- Cu4PbSrO4 in P-1: r2SCAN+U density 6.76 g/cm³, energy above competing phases 12 meV/atom
- Mn2Pb7Si6O21 in R32: r2SCAN density 6.59 g/cm³, energy above competing phases 18 meV/atom, cohesive energy 5.42 eV/atom